First-principles data

crystal  space group  system  functional  remark  result
Al2SSe2  I41md  Cl substituting for S, 1 in 6  LDA  doubtful  total magnetization of the cell 0.000 μ_B; largest on-site spin moment 0.000 μ_B
Mn$_2$CoAl  F$\bar{4}$3m  substitutional antimony impurity at the cobalt site (SbCo), sublattice concentration 1/8  PBEsol  doubtful  total magnetization of the cell 18 μ_B; largest on-site spin moment 2.508 μ_B
FeCo$_4$Ga$_3$  P4/mmm  substitutional nickel impurity at the iron site (NiFe), sublattice concentration 1/4  PBEsol  doubtful  total magnetization of the cell 17.84 μ_B
Mg$_4$Zn$_3$O$_7$  Imm2  substitutional nitrogen impurity at the oxygen site (NO) (site 4 of 7), dopant: N, 7.14%  r2SCAN+D3(BJ)-ATM  -  total magnetization of the cell 1 μ_B; largest on-site spin moment 0.454 μ_B